Computed values

Compound, System, Method, Remark, Result
the intermediate in the aqueous cleavage of the Si-N bond of Si(NH2)3-N(CH3)2 (a cluster model of SiCN) by water, "3 further explicit waters, in pure water, associative path; at this point: adduct", ωB97M-V/SMD//B3LYP-D4, -, WBI of the Si–N bond to the leaving group 0.32; intrinsic atomic orbital partial charge on the central silicon atom 1.72 e; IAO charge q(N) of the leaving atom -0.47 e; Si-O Wiberg bond order (new bond) 0.58
pristine TiN (100) facet, "surface Ti atom (bonded to 5 N, and to F of the adsorbate; level with the adsorbate-free surface's top heavy atom; Ti-N 2.08 to 2.18 Å, Ti-adsorbate F 2.07 Å; one of 2 alike) beside intact adsorbed WF6, θ = 0.86 nm⁻²", RPBE ΔSCF on r²SCAN+rVV10 geometries, "its lab check passed, but had no case like this", Ti 2p3/2 core-level shift with respect to the substrate line 0.09 eV
glassy Si₄O₅N₂, "one triplet O2 molecule, min.-energy site, 1 cell, d(center–nearest atom) = 2.69 Å in pristine glass, min. contact d(O···O) = 2.77 Å", r²SCAN on r²SCAN+rVV10 geometries, not checked against measurements; a learned potential made the glass; the search can miss sites where the gas takes an electron or reacts, "solution energy E_sol (gas-phase reference, negative = bound) 0.03 eV"
gas-phase dissociative electron attachment e⁻ + SnMe2(OH) → SnMe2 + OH⁻, -, B2GP-PLYP-D3(BJ)//ωB97X-D3(BJ), not checked against measurements, thermodynamic threshold (T = 0 K) 1.05 eV